Task: estimate the r2SCAN meta-GGA result for Ta substituting for Al at the unstable stacking fault for [001] slip on the (110) plane of ruthenium aluminide (RuAl) (Pm-3m) (remark: this method probably overstates the magnetism).
Answer: magnetic moment of Ta (on the site nearest the fault plane) 0.03 μB and magnetic moment of Ta (far from the fault) 0.00 μB

Task: estimate the RPBE//r²SCAN+rVV10 result for the reaction N-H* + Ru(EtCp)2 → N-Ru(EtCp)* + EtCpH (Ru(EtCp)2 = bis(ethylcyclopentadienyl)ruthenium) on NH-functionalized TiN(111) with all sites of the next N plane taken by NH (0.93 nm² cell) (remark: not checked against measurements).
Answer: reaction energy (from the separated reactants to the separated products) 1.51 eV

Q: What does HISS give for an interstitial O2 molecule in amorphous In-Zn oxide (In:Zn = 1:5) (at a site beside a void where it rests at charge 0 as a triplet O2 molecule, with O bonded to no metal, and O bonded to Zn at 2.34 Å, Fermi level at the conduction band minimum, against O2 gas) (remark: a learned potential made the glass; not checked against measurements, and a related check on crystals missed; without dispersion; one site in one model; includes a lasting rearrangement of the glass)?
A: The formation energy (charge 0) is 1.20 eV, the formation energy (charge -1) is -0.60 eV and the formation energy (charge -2) is -0.43 eV.

Q: What does ωB97M-V//ωB97X-D3(BJ) give for the gas-phase EI fragmentation TaH2F + e⁻ → [TaHF]⁺ + H + 2e⁻ (remark: not checked against measurements)?
A: The thermochemical threshold energy at 0 K is 10.87 eV.

Q: What does HSE06 hybrid DFT give for an interstitial chromium atom in boron carbide (B4C) (Cm) (remark: a lower state may be missing; this method missed its lab check on levels)?
A: The emission width at 300 K (electron capture at charge +2) is 0.33 eV.

Task: estimate the HSE06+rVV10 on r²SCAN+rVV10 geometries result for one Pb atom on free-standing monolayer h-BN with a divacancy (where it lands, in a periodic sheet of 70 atoms).
Answer: highest filled level relative to the vacuum (on the atom's side) -6.09 eV and lowest empty level relative to the vacuum (on the atom's side) -2.28 eV

Task: estimate the r²SCAN+rVV10 result for the band of the symmetric Si-H stretch of SiH3 bonded to Ge (one mode per cell) at the reacting site before the step SiH3* → SiH* + H2(g) (at two bonded surface atoms (Ge-SiH3 and Ge-H)) on otherwise H-passivated (110) surface of Si (1.3 nm² cell).
Answer: mean length of the stretching bonds 1.486 Å and Cartesian force constant between the bond's two atoms (along the bond) 16.6 eV/Å²

Q: What does r²SCAN on r²SCAN+rVV10 geometries give for reacted N2O (split into N2 (on Ru) and O (on Ru)) on O-precovered Ru(0001) (0.25 ML, hcp sites, 2×2) (coverage 0.99 per nm²) (remark: other products may be lower)?
A: The work function with the adsorbate is 5.44 eV.

Task: estimate the RPBE//rev-vdW-DF2 result for W(CH2)(CH3)(a) → W(CH3)(a) + CH2(a) on the tungsten (110) surface.
Answer: activation barrier from the adsorbed reactant 0.35 eV

Task: estimate the DFT (PBEsol) result for Y-doped rocksalt AlN with 4.17% of the cation sites substituted (stress-free, one quasi-random Al46Y2N48 cell) (remark: not checked against measurements).
Answer: lattice constant a 4.093 Å

Task: estimate the rev-vdW-DF2 result for the reaction N(CH3)3* → CH3N(CH2)CH3* + H* on Al/Sc-terminated Al3Sc(111) (remark: not checked against measurements).
Answer: reaction energy (each species adsorbed separately) -0.01 eV

Q: What does ωB97M(2)//PBE0-D3(BJ) give for the gas-phase reaction GaH2Cl → GaH2 + Cl (remark: not checked against measurements)?
A: The bond dissociation enthalpy at 298 K is 446.4 kJ/mol.